Simulation summary

| compound | space group | case | theory | remark | result |
|---|---|---|---|---|---|
| pristine GaAs(110) | - | C atom (in C2H6Al; bonded to 3 H and Al; C-Al 1.95 Å) of the adsorbed product of the step AlMe3 → AlMe2* + Me*, θ = 0.74 nm⁻² | r2SCAN on r2SCAN+rVV10 geometries | the product may have lower forms | ground-state partial charge on C from Bader analysis -0.74 e; q<sub>Bader</sub>(C) with the core hole (hole charge included) -1.38 e; gain in QTAIM electron population of the adsorbate due to the core hole (exaggerates the charge transfer) 0.21 |
| diamond cubic Si | - | Ni–Se defect pair (Ni<sub>i</sub>–Se<sub>Si</sub>), μ<sub>tot</sub>(q = +1) = 1 μB, μ<sub>tot</sub>(q = 0) = 0 μB | DFT-r2SCAN | such energies were too low in their lab check | vertical emission energy for radiative capture of an electron by the defect in charge state +1 0.27 eV; vertical defect-to-conduction-band transition energy, initial charge 0 0.34 eV; E<sub>em</sub>^vert (h⁺ capture, initial q = 0) 0.44 eV; vertical valence-band-to-defect transition energy, initial charge +1 0.50 eV |
| Si dangling-bond defect backed by Ge, O and Si, one each, near the interface of HfO<sub>2</sub>/SiO<sub>2</sub> on Si<sub>0.5</sub>Ge<sub>0.5</sub>(001) strained to Si | - | 0.4 Å into the Si0.5Ge0.5 from interface 4, the lower (001) face of Si0.5Ge0.5 against SiO2, total charge 0, reaction: Si-H + H2O → Si-OH + H2 | HISS | one path at one site in one model; the products have a lower arrangement; not checked against measurements | relative energy of the final state (zero = neutral passivated site alone + H<sub>2</sub>O gas) -0.27 eV |
| cubic W | Im-3m | step along [-111] on the (211) surface, 10-fold coordinated W atom (neighbors within 3.28 Å) on the stepped (734) surface with 15.6 Å wide terraces and unreconstructed single-layer steps | DFT-PBEsol | - | atomic shift from the bulk-truncated position perpendicular to the vicinal plane (positive toward the vacuum) -0.09 Å; average relative bond-length change Δd/d<sub>bulk</sub> -1.7 %; centroid of the occupied d-projected DOS with respect to E<sub>F</sub> -2.50 eV |
| Cr-doped tetragonal (P42/nmc) Hf<sub>0.5</sub>Zr<sub>0.5</sub>O<sub>2</sub> with Cr on 18.8% of cation sites and compensating vacancies on 4.69% of O sites | - | zero pressure, one Hf<sub>13</sub>Zr<sub>13</sub>Cr<sub>6</sub>O<sub>61</sub> SQS | r2SCAN+rVV10 | this method missed its lab check; the tetragonal cell is distorted, and is tetragonal only on average; an electronic state is unsure | ΔE vs. Pca2_1 3.3 meV per formula unit |
| CH<sub>3</sub>CH(CH<sub>2</sub>)N adsorbed on the Co/Si-terminated CoSi<sub>2</sub>(110) surface | - | - | rev-vdW-DF2 | - | d<sub>min</sub>(C–Si), adsorbate C to surface Si 1.98 Å; d<sub>min</sub>(C–Co), adsorbate C to surface Co 2.26 Å; d<sub>min</sub>(H–Co), adsorbate H to surface Co 1.77 Å; d<sub>min</sub>(N–Si), adsorbate N to surface Si 1.77 Å; r(C–H) within the adsorbate 1.17 Å; length of the longest C-C bond within the adsorbed species 1.55 Å |
| N2 adsorbed on amorphous HfO2 with 6.7 F per nm² | - | coverage 0.84 per nm², intact | RPBE-D3//r2SCAN+rVV10 | not checked against measurements; one small patch, and a learned potential made the glass; the surface is metastable, as it has a lower form | E<sub>ads</sub> (negative for stable adsorption) -0.25 eV |
| NH<sub>2</sub>/NH-terminated β-Si<sub>3</sub>N<sub>4</sub>(0001) (6.0 NH<sub>2</sub> nm⁻², 6.0 NH nm⁻²) | - | band of the antisymmetric N-H stretch of weakly hydrogen-bonded NH2 bonded to Hf and Si (the lower in wavenumber of 2 such; one mode per cell) at the reacting site after the step N-H* + N-HfCl3* → (N)2HfCl2* + HCl (earlier: HfCl4 binds at N-H and loses Cl as HCl), 1.5 nm² surface cell | rev-vdW-DF2 | such values missed their lab check in r2SCAN+rVV10; the product may have lower forms | harm. freq. 3384 cm-1 |
| tantalum atom in place of aluminum at the Σ5 [001](310) symmetric tilt grain boundary in L12 Al<sub>3</sub>Sc | - | solute swapped for an Al atom 0.9 Å from the plane of the boundary, one per 1.06 nm² of boundary area | DFT-r2SCAN | not checked against measurements | solute binding energy relative to a substitutional site in bulk Al<sub>3</sub>Sc, negative if bound -1.51 eV |
| uncovered (111) face of palladium | - | O atom (bonded to Ru, and to Pd of the surface; one of 3 alike) of intact adsorbed RuO4, θ = 0.95 nm⁻² | PBEsol ΔSCF on r2SCAN+rVV10 geometries | its lab check passed, but had no case like this | BE(O 1s) relative to the Fermi edge with single-line experimental calibration 529.87 eV |
| corundum (Al<sub>2</sub>O<sub>3</sub>) | - | Mg–C defect pair (Mg<sub>Al</sub>–C<sub>Al</sub>), most stable geometry for each charge state | DFT-HSE06 | not checked against measurements | (0/-) charge transition level above the VBM 5.19 eV; linear pressure coefficient of ε(0/-1) − E<sub>VBM</sub> -10 meV/GPa; pressure coefficient of E<sub>C</sub> − ε(0/-1) 61 meV/GPa |
| Co(CO)<sub>3</sub>(NO) adsorbed on the mixed aluminum/cobalt-terminated (110) face of CoAl already carrying 14.3 aluminum adatoms per square nanometer | - | supercell area of 0.91 nm² | rev-vdW-DF2 | the surface itself rearranges; the layer rearranges into a lower form than its reference; an adsorbed state may be short-lived | r(N–O) within the adsorbate 1.56 Å |
| F-for-O substitution in amorphous Ga-Zn oxide with 1 Ga to every 5 Zn | - | O site, original bond lengths 1.82 Å (Ga) and 1.96, 2.02, 2.38 Å (Zn) | HISS | a learned potential made the glass; not checked against measurements; one site in one model | Fermi level, counted upwards from the conduction band minimum, at which the ion takes two electrons and parts into a neutral O vacancy and a distant ion (charge +1) -0.24 eV |
| a free-standing (110) film of 4 cation layers cut from non-polar orthorhombic (Pbcn) Hf0.5Zr0.5O2 | - | indexed on a 5.0 × 5.7 × 5.2 Å cell, Hf and Zr in alternate planes, with 3 H2O taken up on each face per 39 Å² cell | one-shot HSE06 on r2SCAN+rVV10 orbitals and geometries | this method missed its lab check; it may have no barrier to the lower form; some molecules are loosely bound and turn easily; sensitive to the arrangement of H; only metastable; the k-mesh can miss a band edge | bulk-based ionization potential (IP) of the surface with higher E<sub>vac</sub> 8.19 eV; ionisation energy from the bulk band edge (face with the lower vacuum level) 7.64 eV |
| Al | Fm-3m | Ca on Al's site | PBEsol on r2SCAN geometries | not checked against measurements | E<sub>sol</sub>(Ca) vs. bulk Ca 0.31 eV |
| Cu in place of one Ru atom 0.3 Å below the Ru(10-11) surface | - | - | RPBE on rescaled rev-vdW-DF2 geometries | the same calculation in rev-vdW-DF2 missed its lab check on pure metals | formation energy of substitutional Cu on the Ru site (referenced to the elemental solids) -0.01 eV; E<sub>seg</sub> (vs. equivalent site 4.4 Å deep, negative when this site is preferred) -0.85 eV |
| Co | P63/mmc | interstitial S, ferromagnetic, under 1 bar of S2, if no compound forms | RPBE | not checked against measurements | log₁₀ c<sub>eq</sub> (dissolved S atoms per host atom, T = 100 °C) -32.0; log₁₀ c<sub>eq</sub> (dissolved S atoms per host atom, T = 400 °C) -19.7; log₁₀ c<sub>eq</sub> (dissolved S atoms per host atom, T = 800 °C) -13.9 |
| amorphous In-Zn oxide (In:Zn = 1:2) | - | O atom (bonded to 2 In and 2 Zn; 3.65 Å from the defect) at interstitial H (charge -1; as a hydroxyl; nearest metals Zn at 2.4 Å, Zn at 2.5 Å, In at 2.9 Å, Zn at 3.0 Å and In at 3.1 Å) | LAK on r2SCAN geometries | such values missed their lab check; a learned potential made the glass; it may ionize in a larger cell; metals trap two of the electrons, and in HSE06 such forms are almost never as stable as charge +1; includes a lasting rearrangement of the glass | C_Q(¹⁷O) -3.94 MHz |
| rutile TiO<sub>2</sub> | - | Co on the Ti site (Co<sub>Ti</sub>), charge -1, spin 2, about D2h symmetry, nucleus: Ti with 6 O at 1.90 to 1.99 Å, 2.93 Å from the atom with the most spin, mean of 2 alike | DFT-HSE06 | the ground state is unsure | spin density integrated over the atom's Voronoi cell -0.003 electrons; integrated s spin density inside the atomic PAW sphere -0.001 electrons; atomic d spin population ρ<sub>d</sub> (PAW sphere) -0.004 electrons |
| Al(CH3CH(CH2)CH3)2Cl adsorbed on Al/Ru-terminated RuAl(110) | - | - | detailed balance with unit sticking on rev-vdW-DF2 | this method missed its lab check on binding energies | base-10 logarithm of the desorption rate constant in s⁻¹ at 200 °C -8.0; base-10 logarithm of the desorption rate constant in s⁻¹ at 300 °C -3.2; base-10 logarithm of the desorption rate constant in s⁻¹ at 400 °C 0.2 |
| product complex of the gas-phase silylation Ru(CH2CHCH2)2(cod) + SiH4 → Ru(CH2CHCH2)(SiH3)(cod) + CH3CHCH2 | - | singlet; cod: 1,5-cyclooctadiene | r2SCAN-D4//ωB97X-D3(BJ) | not checked against measurements | H<sub>rel</sub> (298 K, separated reactants as zero) -22.8 kJ mol⁻¹ |
| SiH<sub>3</sub>Cl(a) → SiH<sub>3</sub>(a) + Cl(a) on Si-terminated TaSi<sub>2</sub>(10-12) predosed to a coverage of 6.5 I atoms/nm² | - | supercell area of 1.53 nm² | rev-vdW-DF2 | this method missed its lab check on clean surfaces' barriers; the surface itself rearranges; an adsorbed state may be short-lived; the barrier may be far too high, as the path may not begin at the reactant's lowest pose; the search may have missed a lower arrangement of the layer | E<sub>TS</sub> − E<sub>IS</sub>, with the adsorbed reactant as initial state 1.74 eV |
| the gas-phase dissociative ionization e⁻ + Mn(OH)(acac) → Mn(OH) + acac⁺ (rearranged) + 2 e⁻ | - | acac: acetylacetonato | r2SCAN-D4//ωB97X-D3(BJ) | not checked against measurements | 0 K thermochemical limit for the reaction 12.74 eV |
| wurtzite AlN | P6<sub>3</sub>mc | vacancy–Zn defect pair (V<sub>Al</sub>–Zn<sub>Al</sub>), μ<sub>tot</sub>(q = -1) = 3 μB, μ<sub>tot</sub>(q = -2) = 2 μB | DFT-r2SCAN | the spin is unsure; the pair isn't bound at some charges; such barriers missed their lab check, and real ones can be far lower | hole capture barrier from Marcus theory (initial charge state -2) 0.81 eV |
| α-cristobalite SiO<sub>2</sub>(101) surface with 4.9 single silanol groups/nm² | - | reaction Sn-O-H* + ZrCl4 → Sn-O-ZrCl3* + HCl (next cycle's ligand exchange; following O-H* + SnCl4 → O-SnCl3* + HCl and then O-SnCl3* + H2O → O-SnCl2(OH)* + HCl and then O-SnCl2(OH)* + H2O → O-SnCl(OH)2* + HCl and then O-SnCl(OH)2* + H2O → O-Sn(OH)3* + HCl; the grafted Sn is bonded to one O and one OH of the surface), cell area 1.63 nm² | r2SCAN+rVV10 | the starting surface has a lower form | ΔZPE‡ relative to the adsorbed pre-reaction complex -0.12 eV; ZPE correction to the TS energy (relative to separated reactants) -0.08 eV; ΔE<sub>ZPE</sub> of reaction, separated products minus separated reactants -0.12 eV |
| amorphous MgAl2O4 | - | one He atom, at one cell's bottleneck, in a ring of 3 Al, 1 Mg and 4 O atoms, centred 1.79 Å from the nearest atom of the undisturbed glass, closest contact He to Al 1.87 Å, at the transition state | r2SCAN+rVV10 | a learned potential made the glass | maximum guest harmonic frequency in the frozen-host approximation 830 cm-1; 2nd highest harmonic normal-mode frequency of the gas species with the glass network fixed 690 cm-1 |
| intermediate in the aqueous oxidation of the Si-Si bond of SiH2-Si on an edge of a ten-atom cage cut from silicon and capped with H, as on a (100) face (a cluster model of silicon) by peracetic acid with HF | - | 3 further explicit waters, etchant at 1 mol/L, its parts already together, multistep oxidation; at this point: adduct | B3LYP-D4/C-PCM | - | Si(central)–Si(leaving) bond length 2.374 Å; Si–O bond distance (new bond) 1.940 Å; new bond–leaving group bond angle 82 ° |
| atomic I adsorbed on Si-terminated PtSi(011) (axes b < a < c) precovered with 6.3 I per nm² | - | supercell area of 1.58 nm² | RPBE//rev-vdW-DF2 | the same calculation in rev-vdW-DF2 missed its lab check on clean surfaces; the surface itself rearranges | adsorption energy (negative values indicate binding) -0.38 eV; ΔE<sub>ads</sub> relative to the clean surface (positive = weaker adsorption) 1.94 eV |
| SiHCl<sub>3</sub>(a) → SiCl<sub>3</sub>(a) + H(a) on Si-terminated Mo<sub>3</sub>Si(110) predosed to a coverage of 8.9 C atoms/nm² | - | supercell area of 1.35 nm² | harmonic transition-state theory on rev-vdW-DF2 | this method missed its lab check on clean surfaces' barriers; the surface itself rearranges; may include a further rebuilding of the surface | log10 of the forward rate constant in s⁻¹ at 200 °C 6.5; log10 of the forward rate constant in s⁻¹ at 300 °C 7.5; log10 of the forward rate constant in s⁻¹ at 400 °C 8.2 |
| formation of OH* and H* from H<sub>2</sub>O* on the Rh(211) slab with EtCp preadsorbed at a surface density of 1.7 nm⁻² | - | supercell area of 1.78 nm² | rev-vdW-DF2 | not checked against measurements | Δ<sub>r</sub>E for separately adsorbed species -0.47 eV |
| O_i in a-In-Ga-Zn-O (In:Ga:Zn = 3:1:2) | - | - | HSE06 (relaxed in HSE06) | a learned potential made the glass; not checked against measurements; it may sooner change its charge at some sites; a lower hop is often missed; the sites that gave a value needn't be typical | standard deviation over sites of the lowest single-hop barrier (charge -2, the spare oxide ion moves on) 0.37 eV |
| surface reaction HCOOH(ads) → HCO(ads) + OH(ads) on CO-covered Mo(110) (10.7 CO per nm²) | - | supercell area of 1.12 nm² | RPBE//rev-vdW-DF2 | the barrier may be too high, as the path starts above the reactants' lowest state; any barrier to entering the layer is left out | saddle-point energy with respect to the gaseous reactant 1.96 eV |